Computed values

r²SCAN gives the calcium rhodium tin silicide Ca3Rh9Sn3Si2 (P-62m) an interband ε_2 averaged over 800–2500 nm of 32.
r²SCAN gives the scandium iridium silicide ScIrSi2 (Pnma) an interband ε_2 averaged over 800–2500 nm of 16.